Computed values

## Ga vacancy plus 3 H near the interface of Al2O3 on GaN(0001), Ga-face GaN(0001)/Al2O3, interface no. 1, 3.4 Å on the GaN side
DFT-r2SCAN results
remark: one site in one model; includes a wider rearrangement of the stack; not checked against measurements
binding energy (positive if bound) relative to 3 separate atoms of interstitial H 5.1 Å into the GaN (Fermi level at the CBM of GaN): 9.44 eV